| crystal | space group | theory | remark | result |
|---|---|---|---|---|
| ScLa | P3̄m1, No. 164 | r2SCAN+SOC | - | average DOS within approximately ±0.2 eV of the Fermi level 1.502 states/eV per atom; average Fermi velocity 2.132 10⁵ m/s |
| NbMnFe | Imma, No. 74 | r2SCAN | - | average DOS within approximately ±0.2 eV of the Fermi level 1.194 states/eV per atom |
| BaCaMg | I4mm, No. 107 | WC | doubtful: it relaxed to a cell whose proportions differ from the given one's by over 8% | average DOS within approximately ±0.2 eV of the Fermi level 0.898 states/eV per atom; average Fermi velocity 3.721 10⁵ m/s; polycrystalline shear modulus in the Voigt-Reuss-Hill approximation 11.21 GPa; Hill-averaged Young's modulus 28.62 GPa; second-order elastic constant C11 29.81 GPa; second-order elastic constant C12 15.55 GPa |
| PtGaSi | P4/nmm | HSE03+SOC | - | average DOS within approximately ±0.2 eV of the Fermi level 0.279 states/eV per atom |